{"compound": "Sc5Ga2Si", "space_group": "Fmmm", "system": "neutral Sc vacancy (11-fold site), 32-atom cell, from the pure elements", "method": "OFR2", "remark": "doubtful: it includes the strain energy of another functional's geometry", "defect formation enthalpy ΔH_f [eV]": 2.07}
{"compound": "N2Sc3", "space_group": "R-3m", "system": "C at the N position (CN), 1 of 14 replaced", "method": "PET-MAD-S 1.6 (machine-learned potential)", "substitution energy [eV]": 2.47}
{"compound": "Pb6S5Se", "space_group": "P-3m1", "system": "N at the S position (NS) (site 2 of 3), 1 of 15 replaced", "method": "N12", "remark": "doubtful: the moment doesn't fit the electron count, so bands are partly filled on this k-mesh", "total magnetic moment per cell [Bohr magnetons]": 0.733, "largest on-site spin moment [Bohr magnetons]": 0.102}
{"compound": "BrCl3Cs2Sn", "space_group": "I4mm", "system": "(100) facet, 11.0 Å thin film", "method": "HISS+SOC", "theoretical minimum direct energy gap [eV]": 3.402}
{"compound": "Ni5Pd2Pt2", "space_group": "C2/m", "system": "(100) facet, 10.4 Å thin film", "method": "optPBE-vdW", "E_vac − E_F [eV]": 4.96}
{"compound": "Cd3MgSeTe3", "space_group": "R3m", "system": "neutral Cd interstitial (Cd_i), simulation box of 32 atoms", "method": "DD-r2SCANH", "theoretical E_gap (HOMO-LUMO) [eV]": 0.581}
{"compound": "BaCs2I4", "space_group": "C2/m", "system": "(010) facet, 10.2 Å thin film", "method": "HSE06 hybrid DFT", "theoretical minimum direct energy gap [eV]": 4.458}
{"compound": "AlCo2Cu12Pt", "space_group": "C2/m", "system": "neutral Pt-on-Co antisite (PtCo), 32-atom cell, μ_i = μ_i(pure element)", "method": "r2SCAN meta-GGA", "remark": "doubtful", "defect formation enthalpy ΔH_f [eV]": -0.99}